Simulation summary

Q: What does SevenNet-l3i5 (machine-learned potential) give for the La-Ni-Pt-Sn compound La4NiPt3Sn2 (Cm, no. 8) (+1% biaxial strain in the (010) plane) (remark: doubtful: it relaxed to a cell whose proportions differ from the given one's by over 8%)?
A: The volume is 24.9 Å^3/atom.